First-principles data

We ran DFT-PBEsol on the (010) surface of CuClI (space group P-1) (11.7 Å film) and found that its avg. NN distance r<sub>NN</sub> is 2.338 Å, its vertical distance between the film's topmost and bottommost nuclei is 12.29 Å and its shortest interatomic contact is 2.242 Å.
We ran DFT-r2SCAN on the (010) surface of LaCo2Ga5 (space group Immm) (13.7 Å film) and found that its avg. NN distance r<sub>NN</sub> is 2.422 Å, its vertical distance between the film's topmost and bottommost nuclei is 12.68 Å and its shortest interatomic contact is 2.254 Å.
We ran DFT-r2SCAN on a (110)-oriented MgSc<sub>4</sub>Zr surface (space group #123) (11.3 Å film) and found that its avg. NN distance r<sub>NN</sub> is 3.115 Å, its vertical distance between the film's topmost and bottommost nuclei is 9.066 Å and its shortest interatomic contact is 3.002 Å.
We ran DFT-r2SCAN on a (100)-oriented Y<sub>4</sub>Al<sub>2</sub>O surface (space group #139) (9.1 Å film) and found that its avg. NN distance r<sub>NN</sub> is 2.632 Å, its vertical distance between the film's topmost and bottommost nuclei is 7.212 Å and its shortest interatomic contact is 2.293 Å.